DFT results

We ran DFT-r2SCAN on monoclinic La3FeAu (#12) and found that its field gradient Vzz (Fe) is 3.25 ×10²¹ V/m² and its field gradient's asymmetry (Fe) is 0.24.
We ran r2SCAN+U on BaPuCl6 (R-3) and found that its field gradient Vzz (Ba) is -0.189 ×10²¹ V/m², its field gradient's asymmetry (Ba) is 0.00, its quadrupole coupling size (Ba) is 1.08 MHz, its highest NQR line (Ba) is 0.539 MHz, its field gradient Vzz (Cl) is 6.07 ×10²¹ V/m² and its field gradient's asymmetry (Cl) is 0.20.
We ran DFT-r2SCAN on trigonal FrPtIO6 (#149) and found that its field gradient Vzz (Fr) is -42.0 ×10²¹ V/m², its field gradient's asymmetry (Fr) is 0.00, its field gradient Vzz (I) is 8.17 ×10²¹ V/m², its field gradient's asymmetry (I) is 0.00, its quadrupole coupling size (I) is 136 MHz and its highest NQR line (I) is 40.8 MHz.
When Sc4IrPd2 (R-3m) is calculated with DFT-r2SCAN, the field gradient Vzz (Pd) is -3.72 ×10²¹ V/m², the field gradient's asymmetry (Pd) is 0.00, the quadrupole coupling size (Pd) is 59.3 MHz and the highest NQR line (Pd) is 17.8 MHz.